Relaxed structures from a DFT study of these cases:
- an S vacancy with added 2 F near the interface of amorphous Al2O3 on monolayer MoS2
- an S vacancy near the interface of amorphous Al2O3 on monolayer MoS2

They can include metastable forms and reference structures, such as a clean host or a free molecule. Learned potentials proposed many of the starting structures, and made any amorphous part.

A periodic cell (Al60F2H8Mo16O94S31), relaxed in r2SCAN+rVV10:
211
Lattice="12.6898 0 0 0 10.9897 0 0 0 19.6064" pbc="T T T"
S 6.65 1.646 1.531
S 9.83 1.671 1.488
S 8.249 4.405 1.501
S 11.457 4.419 1.484
S 0.347 7.168 1.456
S 9.825 7.184 1.46
S 8.204 9.892 1.519
S 11.387 9.941 1.473
S 1.958 9.952 1.516
S 0.312 1.737 1.569
S 3.529 1.723 1.566
S 1.939 4.47 1.592
S 6.618 7.128 1.634
S 5.049 9.89 1.585
S 5.104 4.47 1.65
S 3.611 7.117 1.761
Mo 9.86 3.511 3.042
Mo 11.42 6.275 3.007
Mo 0.291 9.027 3.006
Mo 9.836 9.008 3.044
Mo 5.083 0.739 3.122
Mo 8.259 0.74 3.063
Mo 1.902 0.806 3.076
Mo 11.417 0.77 3.053
Mo 6.707 3.452 3.106
Mo 0.333 3.559 3.116
Mo 8.312 6.243 3.064
Mo 1.839 6.318 3.107
Mo 3.426 9.04 3.133
Mo 6.672 8.992 3.144
Mo 3.513 3.521 3.169
Mo 5.202 6.184 3.375
F 2.85 7.541 4.431
S 0.301 1.708 4.638
S 9.849 1.685 4.601
S 8.313 4.402 4.631
S 11.411 4.48 4.597
S 0.227 7.217 4.596
S 9.889 7.184 4.594
S 8.292 9.925 4.648
S 11.421 9.928 4.594
S 1.81 9.978 4.588
S 6.705 1.621 4.66
S 3.488 1.654 4.668
S 5.184 4.233 4.732
S 1.916 4.506 4.687
S 6.896 7.183 4.699
S 5.05 9.88 4.691
F 4.551 6.585 5.256
H 1.951 10.611 6.599
H 8.339 7.025 6.785
H 9.108 2.035 7.083
H 3.246 2.325 7.312
O 11.424 3.517 7.318
O 2.274 2.632 7.356
O 2.321 10.896 7.449
O 10.583 9.149 7.644
O 11.683 6.587 7.684
O 8.55 6.899 7.722
O 12.387 0.639 7.825
O 4.75 2.032 7.772
O 9.505 1.66 7.876
O 0.789 8.899 7.853
O 6.684 4.549 8.015
O 3.89 4.776 8.108
Al 12.038 4.9 8.11
O 1.107 5.344 8.059
Al 1.38 1.304 8.224
Al 11.31 2.042 8.187
Al 10.264 7.557 8.186
Al 12.031 9.872 8.215
Al 0.817 7.148 8.297
O 2.763 7.571 8.315
Al 5.285 3.6 8.4
O 4.582 9.887 8.443
Al 2.235 4.058 8.469
Al 2.568 9.373 8.467
Al 7.158 6.071 8.611
O 5.658 7.134 8.591
Al 5.194 0.608 8.695
Al 4 6.412 8.741
O 6.864 1.075 9.122
O 0.516 2.751 9.203
Al 8.582 1.408 9.397
Al 5.567 8.723 9.381
O 2.4 1.106 9.663
O 11.604 4.843 9.848
O 10.911 1.935 9.949
O 10.142 7.236 9.895
O 0.28 7.319 10.001
O 12.053 9.903 10.001
O 9.401 0.044 10.164
O 5.283 3.384 10.197
O 2.646 3.76 10.161
O 2.204 9.652 10.236
O 7.642 6.19 10.315
O 6.932 9.347 10.25
O 4.898 0.544 10.509
O 3.742 6.161 10.512
Al 1.638 2.377 10.65
O 8.054 2.576 10.64
Al 11.806 3.296 10.682
Al 11.568 6.418 10.749
Al 11.258 0.289 10.814
Al 6.236 1.925 10.866
O 4.696 8.566 10.906
Al 0.62 8.858 10.904
Al 3.165 0.145 10.956
Al 4.023 4.452 11.105
Al 8.273 10.109 11.092
Al 8.97 7.155 11.315
O 0.205 0.906 11.395
Al 3.464 7.549 11.636
O 0.52 3.243 11.839
Al 6.872 5.617 11.786
Al 5.671 9.95 11.76
O 9.207 8.842 11.852
O 7.097 0.182 12.005
O 10.588 3.552 12.033
O 2.647 1.673 12.147
Al 8.873 3.133 12.067
O 10.278 6.246 12.102
O 1.805 7.935 12.138
O 12.608 5.712 12.249
O 5.352 4.969 12.289
O 12.096 8.434 12.318
O 3.95 10.354 12.434
O 10.676 10.844 12.504
O 5.906 2.287 12.633
O 2.906 4.392 12.642
O 7.743 4.326 12.689
O 7.774 6.807 12.74
Al 0.792 1.542 12.918
Al 10.591 9.124 13.028
Al 1.038 4.44 13.093
Al 10.981 4.958 13.097
Al 0.503 7.181 13.133
O 8.859 1.817 13.211
O 6.248 9.029 13.204
O 4.05 7.133 13.325
Al 7.121 1.257 13.628
Al 3.245 2.715 13.62
Al 10.357 1.064 13.715
Al 6.122 3.828 13.694
O 1.454 0.04 13.81
Al 3.191 10.831 13.887
Al 3.421 5.602 14.025
O 12.041 1.56 14.092
O 1.515 2.867 14.14
Al 8.145 5.747 14.11
O 1.592 5.888 14.151
Al 4.95 8.397 14.181
O 12.218 4.361 14.309
O 9.677 4.824 14.317
O 4.372 3.897 14.491
O 9.511 8.663 14.477
O 3.783 1.304 14.671
O 12.136 7.168 14.668
O 6.915 2.63 14.831
O 6.593 5.267 14.814
Al 7.528 9.152 14.769
O 6.989 10.916 14.816
O 3.692 9.496 14.948
O 11.757 9.768 14.925
Al 0.296 10.972 15.116
O 9.818 0.447 15.225
Al 12.635 2.85 15.39
O 6.066 8.253 15.518
Al 0.103 5.661 15.665
O 8.503 6.592 15.724
O 3.683 5.883 15.825
Al 10.169 7.147 15.766
Al 9.956 4.366 16.04
Al 12.582 8.394 15.995
Al 10.078 9.815 16.034
O 10.848 2.837 16.233
O 0.55 1.317 16.269
Al 4.468 4.347 16.258
O 1.181 9.656 16.25
Al 4.128 1.452 16.422
O 11.055 5.692 16.404
O 8.293 9.635 16.441
O 0.722 4.135 16.483
Al 2.924 9.54 16.531
Al 7.069 2.77 16.597
Al 7.141 5.529 16.602
O 1.014 7.024 16.623
Al 7.114 0.035 16.659
Al 9.895 1.417 16.689
O 3.401 3.028 16.829
O 8.385 4.149 16.787
O 10.941 8.365 16.782
O 5.782 1.331 16.897
O 5.955 4.106 17.061
Al 2.683 6.631 17.127
O 3.06 0.215 17.221
O 8.207 1.456 17.155
Al 5.62 8.092 17.212
O 3.685 8.155 17.346
O 10.621 0.021 17.489
Al 2.013 3.836 17.627
Al 1.404 0.795 17.692
O 6.377 6.666 17.695
O 5.997 9.804 17.712
H 11.385 10.899 18.084
O 2.66 5.304 18.222
H 5.468 10.252 18.382
O 1.567 2.373 18.569
O 0.395 10.857 18.743
H 0.512 9.915 18.878
H 1.032 2.386 19.385

A periodic cell (Al60F2H8Mo16O94S31), relaxed in r2SCAN+rVV10:
211
Lattice="12.6898 0 0 0 10.9897 0 0 0 19.6064" pbc="T T T"
S 8.126 4.528 1.447
S 9.734 7.295 1.422
S 8.16 10.049 1.435
S 3.389 1.829 1.545
S 6.552 1.83 1.469
S 9.745 1.781 1.454
S 11.336 4.511 1.462
S 4.944 4.583 1.541
S 6.546 7.279 1.452
S 11.344 10.011 1.487
S 4.967 10.06 1.484
S 0.225 1.769 1.564
S 1.782 4.578 1.639
S 0.273 7.242 1.568
S 1.879 9.996 1.573
S 3.301 7.228 1.732
Mo 11.308 0.848 3.044
Mo 8.148 0.887 3.005
Mo 9.723 3.621 3.005
Mo 8.161 6.375 2.986
Mo 11.268 6.361 3.008
Mo 6.595 9.137 3.007
Mo 9.733 9.121 3.008
Mo 1.823 0.854 3.096
Mo 5.007 0.907 3.053
Mo 0.179 3.582 3.105
Mo 3.386 3.632 3.141
Mo 6.553 3.648 3.051
Mo 5.061 6.414 3.091
Mo 0.205 9.1 3.083
Mo 3.501 9.146 3.111
Mo 1.687 6.318 3.328
F 4.05 7.633 4.409
S 0.188 1.734 4.639
S 3.425 1.764 4.642
S 6.596 1.818 4.598
S 9.717 1.799 4.567
S 11.254 4.546 4.585
S 8.16 4.555 4.572
S 6.674 7.314 4.587
S 9.706 7.293 4.555
S 12.673 7.305 4.642
S 1.829 9.964 4.612
S 11.287 10.029 4.608
S 5.075 10.102 4.618
S 8.165 10.05 4.568
S 1.717 4.376 4.705
S 4.99 4.587 4.654
F 2.302 6.752 5.224
H 2.019 10.601 6.599
H 8.42 6.93 6.77
H 9.139 1.944 7.058
H 3.277 2.295 7.327
O 11.472 3.484 7.312
O 2.305 2.605 7.372
O 2.361 10.874 7.466
O 10.621 9.115 7.647
O 11.714 6.552 7.688
O 8.587 6.857 7.721
O 12.422 0.61 7.83
O 4.781 2.005 7.782
O 9.539 1.62 7.872
O 0.826 8.871 7.859
O 6.711 4.524 8.014
O 3.924 4.754 8.118
Al 12.073 4.867 8.117
O 1.139 5.312 8.078
Al 1.411 1.275 8.239
Al 11.34 2.012 8.182
Al 10.3 7.524 8.192
Al 12.067 9.842 8.22
Al 0.858 7.117 8.293
O 2.799 7.546 8.345
Al 5.317 3.571 8.411
O 4.621 9.858 8.445
Al 2.27 4.033 8.48
Al 2.595 9.346 8.477
Al 7.191 6.04 8.616
O 5.687 7.103 8.595
Al 5.229 0.578 8.701
Al 4.028 6.383 8.772
O 6.9 1.045 9.127
O 0.545 2.721 9.219
Al 8.621 1.38 9.4
Al 5.599 8.694 9.387
O 2.43 1.08 9.677
O 10.931 1.906 9.943
O 11.63 4.808 9.852
O 10.17 7.207 9.901
O 0.308 7.289 10.001
O 12.084 9.876 10.006
O 9.431 0.011 10.17
O 5.321 3.357 10.207
O 2.683 3.732 10.17
O 2.233 9.628 10.246
O 7.669 6.16 10.32
O 6.963 9.315 10.258
O 4.93 0.514 10.515
O 3.777 6.129 10.534
O 8.088 2.546 10.645
Al 1.672 2.353 10.661
Al 11.84 3.258 10.683
Al 11.282 0.26 10.818
Al 11.599 6.384 10.751
Al 6.272 1.893 10.873
O 4.725 8.537 10.911
Al 0.648 8.826 10.907
Al 3.197 0.117 10.965
Al 4.058 4.419 11.121
Al 8.304 10.078 11.099
Al 9.001 7.125 11.322
O 0.222 0.888 11.401
Al 3.494 7.523 11.648
O 0.553 3.219 11.847
Al 6.902 5.585 11.793
Al 5.701 9.921 11.766
O 9.237 8.811 11.86
O 7.127 0.153 12.01
O 10.621 3.516 12.038
Al 8.905 3.103 12.072
O 10.307 6.211 12.104
O 1.833 7.906 12.144
O 2.675 1.644 12.158
O 5.383 4.938 12.303
O 12.638 5.684 12.255
O 12.125 8.406 12.324
O 3.98 10.324 12.442
O 10.703 10.815 12.51
O 5.937 2.257 12.64
O 7.774 4.294 12.695
O 2.937 4.362 12.654
O 7.804 6.776 12.746
Al 0.817 1.516 12.925
Al 10.621 9.097 13.037
Al 1.067 4.413 13.101
Al 11.011 4.925 13.1
Al 0.53 7.154 13.139
O 8.887 1.788 13.217
O 6.278 9 13.21
O 4.079 7.106 13.336
Al 7.151 1.227 13.636
Al 3.271 2.686 13.632
Al 10.385 1.035 13.721
Al 6.152 3.797 13.704
O 1.48 0.011 13.812
Al 3.217 10.803 13.893
Al 3.45 5.574 14.035
O 12.068 1.532 14.098
O 1.541 2.838 14.149
Al 8.175 5.715 14.115
O 1.621 5.86 14.159
Al 4.979 8.372 14.188
O 12.247 4.333 14.316
O 9.707 4.792 14.322
O 4.401 3.865 14.504
O 9.537 8.633 14.483
O 3.807 1.274 14.682
O 12.164 7.141 14.675
O 6.943 2.599 14.84
O 6.623 5.236 14.821
Al 7.558 9.121 14.775
O 7.017 10.886 14.822
O 11.781 9.74 14.93
O 3.724 9.472 14.957
Al 0.325 10.941 15.121
O 9.842 0.418 15.23
Al 12.662 2.821 15.396
O 6.096 8.222 15.522
Al 0.13 5.633 15.671
O 8.532 6.56 15.73
O 3.71 5.852 15.836
Al 10.197 7.119 15.772
Al 9.984 4.336 16.047
Al 12.609 8.365 16.004
Al 10.105 9.787 16.042
O 10.875 2.807 16.24
O 1.211 9.624 16.246
O 0.577 1.288 16.273
Al 4.493 4.316 16.271
Al 4.153 1.421 16.433
O 11.082 5.663 16.41
O 8.319 9.604 16.449
O 0.749 4.107 16.488
Al 2.95 9.511 16.538
Al 7.097 2.739 16.606
Al 7.17 5.497 16.607
O 1.04 6.994 16.632
Al 7.142 0.004 16.665
Al 9.922 1.387 16.695
O 3.425 2.996 16.844
O 8.413 4.119 16.795
O 10.968 8.336 16.788
O 5.808 1.299 16.905
O 5.982 4.075 17.07
Al 2.709 6.602 17.137
O 3.082 0.186 17.235
O 8.233 1.425 17.163
Al 5.647 8.062 17.215
O 3.712 8.127 17.353
O 10.643 10.979 17.497
Al 2.036 3.81 17.635
Al 1.426 0.772 17.701
O 6.404 6.634 17.7
O 6.024 9.773 17.718
H 11.421 10.863 18.076
O 2.69 5.274 18.233
H 5.483 10.225 18.375
O 1.573 2.354 18.578
O 0.394 10.836 18.727
H 0.559 9.924 18.968
H 1.005 2.373 19.372

A periodic cell (Al60F2H8Mo16O94S31, charge +1, net moment 1 μB), relaxed in r2SCAN+rVV10:
211
Lattice="12.6898 0 0 0 10.9897 0 0 0 19.6064" pbc="T T T"
S 3.42 1.944 1.422
S 6.586 1.931 1.424
S 1.771 4.668 1.441
S 5.012 4.678 1.393
S 8.172 4.666 1.438
S 0.228 7.394 1.4
S 3.407 7.41 1.361
S 6.584 7.397 1.404
S 9.747 7.415 1.442
S 1.87 10.173 1.427
S 4.977 10.176 1.406
S 8.165 10.16 1.431
S 0.19 1.943 1.516
S 9.75 1.922 1.456
S 11.336 4.665 1.457
S 11.31 10.161 1.452
Mo 1.829 6.506 2.934
Mo 4.986 6.498 2.924
Mo 3.423 9.229 2.946
Mo 1.832 1.024 2.979
Mo 4.997 1.016 2.976
Mo 8.152 1.003 2.993
Mo 11.325 0.99 3.026
Mo 3.408 3.789 2.97
Mo 6.572 3.762 2.99
Mo 9.749 3.762 3.014
Mo 8.154 6.498 2.993
Mo 11.343 6.504 2.996
Mo 0.245 9.238 2.958
Mo 6.558 9.239 2.967
Mo 9.743 9.241 3.009
Mo 0.225 3.776 3.051
F 3.416 7.38 4.123
S 3.421 1.948 4.525
S 6.566 1.927 4.55
S 4.977 4.715 4.527
S 0.284 7.419 4.525
S 6.523 7.412 4.525
S 1.839 10.146 4.468
S 4.972 10.156 4.515
S 0.246 1.914 4.579
S 9.733 1.919 4.559
S 1.849 4.73 4.551
S 8.15 4.673 4.563
S 11.323 4.699 4.58
S 9.748 7.411 4.556
S 11.355 10.133 4.56
S 8.135 10.152 4.55
F 3.311 8.644 6.239
H 2.205 10.914 6.428
H 8.424 6.953 6.784
H 9.009 1.67 6.95
H 3.293 2.259 7.335
O 11.517 3.434 7.268
O 2.321 2.567 7.394
O 2.38 10.927 7.381
O 11.747 6.478 7.728
O 8.598 6.856 7.73
O 10.687 9.051 7.654
O 12.412 0.574 7.791
O 9.479 1.515 7.773
O 4.805 2 7.774
O 0.895 8.823 7.822
Al 2.794 9.161 7.766
O 6.726 4.534 7.97
Al 11.252 1.94 8.062
O 3.952 4.737 8.108
O 1.176 5.277 8.133
Al 1.385 1.238 8.242
Al 12.109 4.783 8.154
Al 10.337 7.466 8.207
Al 12.133 9.798 8.202
Al 5.358 3.563 8.402
Al 0.883 7.085 8.388
O 4.64 9.846 8.389
Al 2.321 3.998 8.482
O 2.79 7.502 8.54
Al 7.2 6.034 8.621
O 5.684 7.091 8.634
Al 5.257 0.564 8.676
Al 4.052 6.337 8.826
O 6.933 1.001 9.117
O 0.576 2.672 9.235
Al 8.668 1.35 9.39
Al 5.534 8.687 9.406
O 2.307 0.904 9.741
O 10.803 1.863 9.806
O 11.651 4.67 9.88
O 10.175 7.122 9.908
O 0.248 7.27 10.046
O 12.099 9.882 10.005
O 2.792 3.623 10.146
O 5.407 3.372 10.201
O 9.399 10.916 10.163
O 7.669 6.106 10.328
O 6.898 9.255 10.323
O 4.916 0.578 10.467
O 3.836 6.047 10.578
Al 1.695 2.349 10.657
O 8.106 2.485 10.655
Al 11.869 3.048 10.692
Al 11.581 6.247 10.747
Al 11.168 0.217 10.783
O 2.031 9.83 10.794
Al 6.297 1.867 10.862
O 4.604 8.571 10.915
Al 0.521 8.789 10.986
Al 3.275 0.187 11.08
Al 8.28 10.01 11.119
Al 4.117 4.348 11.152
Al 9.007 7.048 11.329
O 12.64 1.096 11.392
Al 3.502 7.428 11.668
O 0.626 3.251 11.835
Al 6.921 5.511 11.803
Al 5.728 9.834 11.828
O 9.233 8.739 11.858
O 7.122 0.08 12.042
Al 8.915 3.037 12.088
O 10.651 3.385 12.063
O 10.294 6.095 12.091
O 1.836 7.826 12.117
O 2.653 1.624 12.157
O 12.631 5.654 12.276
O 5.405 4.884 12.35
O 12.114 8.389 12.399
O 4.107 10.406 12.514
O 10.658 10.759 12.511
O 5.94 2.209 12.638
O 7.788 4.228 12.712
O 2.961 4.315 12.666
O 7.818 6.706 12.756
Al 0.768 1.526 12.911
Al 1.083 4.398 13.113
Al 11.015 4.831 13.101
Al 10.585 9.057 13.065
O 8.864 1.728 13.236
Al 0.523 7.107 13.166
O 6.292 8.895 13.243
O 4.085 7.055 13.352
Al 10.371 0.991 13.723
Al 7.134 1.165 13.65
Al 3.257 2.649 13.665
Al 6.159 3.739 13.722
O 1.457 10.973 13.762
Al 3.201 10.756 13.921
O 12.053 1.489 14.114
Al 3.469 5.519 14.052
Al 8.183 5.652 14.13
O 1.528 2.805 14.157
O 1.639 5.834 14.164
Al 4.979 8.306 14.228
O 12.255 4.298 14.332
O 9.714 4.727 14.336
O 4.401 3.813 14.529
O 9.524 8.585 14.508
O 3.767 1.233 14.715
O 12.169 7.101 14.702
O 6.632 5.176 14.846
Al 7.557 9.06 14.809
O 7.001 10.822 14.842
O 6.925 2.535 14.86
O 11.773 9.704 14.948
O 3.697 9.405 14.96
Al 0.309 10.919 15.09
O 9.837 0.377 15.241
Al 12.658 2.787 15.408
O 6.09 8.169 15.563
Al 0.12 5.597 15.696
O 8.536 6.506 15.747
Al 10.195 7.079 15.8
O 3.722 5.807 15.853
Al 12.608 8.336 16.013
Al 9.985 4.292 16.064
Al 10.101 9.753 16.067
O 0.585 1.248 16.256
O 10.881 2.766 16.261
Al 4.506 4.271 16.29
O 1.208 9.602 16.256
O 11.079 5.622 16.434
Al 4.151 1.375 16.455
O 0.75 4.073 16.502
O 8.318 9.557 16.476
Al 7.094 2.689 16.623
Al 7.177 5.448 16.63
Al 2.947 9.459 16.554
Al 9.912 1.351 16.701
O 1.045 6.962 16.651
Al 7.138 10.944 16.684
O 8.416 4.066 16.814
O 10.971 8.301 16.81
O 5.802 1.246 16.931
O 3.436 2.954 16.867
O 5.988 4.028 17.102
Al 2.713 6.558 17.145
O 8.227 1.378 17.179
O 3.086 0.132 17.255
Al 5.652 8.013 17.254
O 3.714 8.081 17.375
O 10.622 10.948 17.521
Al 2.041 3.762 17.634
Al 1.419 0.711 17.676
O 6.414 6.584 17.736
O 6.029 9.725 17.752
H 11.421 10.863 18.076
O 2.696 5.228 18.243
H 5.456 10.196 18.368
O 1.564 2.295 18.557
O 0.365 10.806 18.721
H 0.434 9.852 18.799
H 0.92 2.335 19.291

A periodic cell (Al60F2H8Mo16O94S31, charge -3, net moment 1 μB), relaxed in r2SCAN+rVV10:
211
Lattice="12.6898 0 0 0 10.9897 0 0 0 19.6064" pbc="T T T"
S 3.718 7.174 1.411
S 3.703 1.685 1.529
S 2.08 9.936 1.478
S 5.344 9.944 1.455
S 0.493 1.687 1.625
S 6.888 1.688 1.554
S 10.04 1.669 1.58
S 8.458 4.421 1.596
S 11.625 4.419 1.585
S 2.1 4.461 1.597
S 5.295 4.456 1.592
S 0.588 7.102 1.595
S 6.815 7.096 1.617
S 10.026 7.153 1.587
S 8.463 9.892 1.565
S 11.597 9.884 1.585
Mo 3.723 9.004 2.89
Mo 2.123 0.746 3.085
Mo 5.288 0.748 3.072
Mo 8.447 0.738 3.121
Mo 11.621 0.731 3.137
Mo 3.701 3.493 3.111
Mo 6.885 3.489 3.141
Mo 10.044 3.502 3.148
Mo 11.623 6.243 3.134
Mo 2.301 6.298 3.133
Mo 5.109 6.282 3.147
Mo 0.542 8.978 3.09
Mo 6.85 8.991 3.093
Mo 10.032 8.982 3.146
Mo 0.507 3.509 3.154
Mo 8.458 6.232 3.16
S 3.708 1.642 4.639
S 2.2 9.812 4.57
S 5.215 9.842 4.591
S 0.543 1.64 4.687
S 6.849 1.636 4.679
S 10.04 1.65 4.682
S 2.137 4.42 4.687
S 5.264 4.4 4.69
S 8.452 4.403 4.717
S 11.632 4.442 4.685
S 0.619 7.151 4.661
S 6.778 7.164 4.681
S 10.044 7.166 4.713
S 8.422 9.894 4.681
S 11.656 9.881 4.68
F 3.696 6.716 4.767
H 2.02 10.745 6.559
H 8.136 7.208 6.806
H 8.896 0.709 7.223
O 11.319 3.325 7.296
H 3.256 2.166 7.399
O 2.29 2.443 7.504
O 2.089 10.755 7.528
O 11.502 6.37 7.704
O 8.408 6.942 7.701
O 10.405 9.073 7.737
O 9.334 1.344 7.8
O 4.887 2.054 7.76
O 0.48 8.674 7.755
O 6.215 10.126 7.844
O 12.271 0.528 7.877
Al 11.061 1.815 7.993
O 6.641 4.625 7.953
O 3.817 4.764 8.068
O 0.931 5.103 8.063
O 2.43 7.258 8.145
Al 11.885 4.673 8.15
Al 0.586 6.902 8.225
Al 10.127 7.439 8.161
Al 2.18 9.047 8.219
F 3.939 9.223 8.177
Al 11.874 9.777 8.237
Al 5.269 3.662 8.334
Al 1.282 1.182 8.385
Al 5.689 0.651 8.465
Al 2.203 3.962 8.468
O 5.55 7.184 8.524
Al 7.03 6.142 8.599
Al 3.901 6.438 8.655
Al 5.636 8.963 9.025
O 7.006 1.44 9.32
O 0.572 2.631 9.343
Al 8.78 1.565 9.54
O 10.687 1.934 9.766
O 2.254 0.866 9.883
O 11.523 4.616 9.897
O 10.039 7.095 9.872
O 4.914 0.106 10.025
O 0.094 7.167 9.963
O 1.989 9.335 9.994
O 11.978 9.886 10.046
O 2.756 3.682 10.141
O 5.354 3.599 10.174
O 9.329 0.035 10.262
O 7.522 6.209 10.316
O 6.892 9.184 10.347
O 3.678 6.196 10.446
Al 3.287 10.529 10.477
O 4.475 8.722 10.628
Al 1.806 2.351 10.748
O 8.243 2.832 10.715
Al 11.871 2.997 10.704
Al 11.433 6.211 10.708
Al 11.072 0.222 10.843
Al 6.463 2.324 10.809
Al 0.463 8.693 10.847
Al 4.006 4.532 11.097
Al 8.19 10.057 11.118
Al 8.893 7.136 11.291
O 12.437 1.211 11.448
Al 3.372 7.627 11.484
Al 5.64 9.972 11.553
Al 6.779 5.693 11.806
O 9.208 8.808 11.831
O 0.605 3.314 11.863
O 7.054 0.21 11.966
O 10.669 3.439 12.147
O 10.146 6.107 12.066
O 1.699 7.909 12.057
Al 8.922 3.277 12.23
O 3.865 10.427 12.206
O 5.258 5.061 12.345
O 12.509 5.722 12.287
O 2.554 1.778 12.35
O 12.019 8.431 12.351
O 5.924 2.389 12.534
O 2.854 4.486 12.626
O 10.565 10.829 12.573
O 7.659 4.405 12.716
O 7.711 6.869 12.75
Al 0.656 1.691 12.933
Al 1.005 4.521 13.124
Al 10.963 4.931 13.12
Al 0.438 7.198 13.148
O 6.156 9.107 13.084
Al 10.527 9.121 13.063
O 8.784 1.871 13.248
O 3.984 7.271 13.169
Al 3.058 0.105 13.568
Al 7.042 1.293 13.557
O 1.289 0.123 13.706
Al 10.285 1.11 13.727
Al 3.124 2.857 13.715
Al 6.021 3.888 13.733
Al 3.442 5.72 13.923
Al 4.82 8.568 14.045
O 11.944 1.642 14.145
Al 8.085 5.769 14.092
O 1.565 5.984 14.127
O 1.411 2.998 14.251
O 9.596 4.775 14.302
O 12.158 4.441 14.391
O 4.276 4.004 14.536
O 9.431 8.659 14.477
O 3.73 1.388 14.601
O 12.063 7.204 14.698
Al 7.416 9.209 14.693
O 3.584 9.702 14.724
O 6.792 2.65 14.803
O 6.531 5.318 14.793
O 6.907 10.967 14.765
O 11.642 9.821 14.936
Al 0.219 0.019 15.078
O 9.734 0.504 15.241
O 5.932 8.361 15.403
Al 12.544 2.902 15.451
Al 12.661 5.703 15.734
O 3.718 6.11 15.663
O 8.433 6.588 15.714
Al 10.063 7.209 15.781
Al 12.496 8.446 16.002
Al 9.99 9.869 16.033
Al 9.83 4.404 16.058
O 1.132 9.654 16.065
O 0.469 1.337 16.276
Al 4.053 1.492 16.341
O 10.747 2.89 16.289
Al 2.864 9.66 16.326
Al 4.231 4.522 16.405
O 10.923 5.739 16.422
O 8.195 9.669 16.383
Al 7.022 0.076 16.614
Al 6.925 2.805 16.575
O 0.589 4.192 16.593
Al 7.005 5.551 16.563
Al 9.798 1.456 16.715
O 0.922 7.04 16.663
O 3.268 3.014 16.754
O 8.248 4.175 16.778
O 10.851 8.413 16.789
O 5.691 1.368 16.86
O 5.804 4.154 17.015
Al 2.654 6.749 16.95
O 2.978 0.265 17.128
O 8.098 1.498 17.131
Al 5.506 8.167 17.096
O 3.595 8.283 17.183
O 10.509 0.047 17.508
Al 1.95 3.827 17.616
O 6.231 6.73 17.589
O 5.912 9.847 17.644
Al 1.357 0.837 17.69
O 2.922 5.255 17.838
H 11.288 10.88 18.077
H 5.508 10.217 18.44
O 1.531 2.398 18.591
O 0.327 10.767 18.556
H 0.583 10.283 19.346
H 1.072 2.37 19.463
